Computed values

orthorhombic K2PtTe2 [Immm, orthorhombic] by r2SCAN+rVV10 -> incompressibility 28 GPa
orthorhombic Ba3GaSb3 [Cmce, orthorhombic], 121Sb Mössbauer spectroscopy by r2SCAN+rVV10 -> mean isomer shift δ with respect to InSb 0.77 mm/s
Na2MoS4 [P21/m] by r2SCAN+rVV10 shifted to the HSE06 gap -> theoretical energy difference ΔE (absorption onset minus band gap) 0.32 eV, direct-transition absorption onset at α = 10 × 10⁴ cm⁻¹ 2.53 eV, absorption coefficient at 589 nm from direct transitions 0.013 per μm, ideal solar cell efficiency for a 0.5 μm thick absorber with direct absorption only 14.5 %
KTl2VCl6 [R-3] by r2SCAN+U+rVV10 -> average QTAIM charge of K 0.85 e, average QTAIM charge of Tl 0.77 e, average QTAIM charge of V 1.80 e, average QTAIM charge of Cl -0.70 e
SrGa2Si2 [I4/mmm] by r²SCAN -> strontium 4d density of states at the Fermi energy per eV per strontium atom 0.27, gallium 4s density of states at the Fermi energy per eV per gallium atom 0.088, gallium 4p density of states at the Fermi energy per eV per gallium atom 0.28, silicon 3p density of states at the Fermi energy per eV per silicon atom 0.16
orthorhombic Mg3Al11 [Immm, orthorhombic] by r²SCAN -> ε1 at 633 nm -41, imaginary part of the dielectric constant at a wavelength of 633 nm 33
orthorhombic Ca5Zn2Sn5 [Immm, orthorhombic] by r²SCAN -> 400–700 nm absorption cross section per volume of a sphere in water in the small-particle limit 12 μm²/μm³, 700–1350 nm absorption cross section per volume of a sphere in water in the small-particle limit 4.8 μm²/μm³
Bi3InTe4 [Pm] by r2SCAN+rVV10 -> formation energy per atom -0.25 eV/atom
tetragonal Cs2RaBr4 [I-42d, tetragonal] by r2SCAN+rVV10 -> average Bader volume per Cs atom 37.2 Å³, average Bader volume per Ra atom 33.1 Å³, average Bader volume per Br atom 41.7 Å³
monoclinic LiTbP4O12 [C2/c, monoclinic] by HSE (remark: 4f levels left out) -> theoretical Eg 8.11 eV
orthorhombic Zr4Al11Ge [Pmmm, orthorhombic] by r²SCAN -> ε2^inter(0.5 eV) 30, ε2^inter(0.75 eV) 23, ε2^inter(1 eV) 28, ε2^inter(1.25 eV) 26, ε2^inter(1.5 eV) 27, ε2^inter(2 eV) 31
cubic NiPdCuAl [F-43m, cubic] by r²SCAN -> mean atomic volume 12.5 Å³/atom
AgCu2SbS4 [I-42m] by r²SCAN -> 400–700 nm absorption cross section per volume of a sphere in water in the small-particle limit 8.4 μm²/μm³, 700–1350 nm absorption cross section per volume of a sphere in water in the small-particle limit 6.5 μm²/μm³
monoclinic BaCu2(TeO3)2Cl2 [P21, monoclinic] by r2SCAN shifted to the HSE06 gap -> n(0) 1.93, electronic part of the relative permittivity (εel) 3.72, n at 589 nm 1.98, long-wavelength refractive-index anisotropy 0.027, birefringence at 589 nm 0.031, Abbe's number 23
LaRh3B [Pm-3m] by r²SCAN -> 5d-projected electron count per La site in the occupied bands 2.1, barycentre of the filled part of the La 5d band referenced to the Fermi energy -2.67 eV, 4f-projected electron count per La site in the occupied bands 0.3, barycentre of the filled part of the La 4f band referenced to the Fermi energy -1.93 eV, 4d-projected electron count per Rh site in the occupied bands 8.2, barycentre of the filled part of the Rh 4d band referenced to the Fermi energy -2.36 eV
Gd2USe5 [Pnma] by r²SCAN -> theoretical Eg 0.35 eV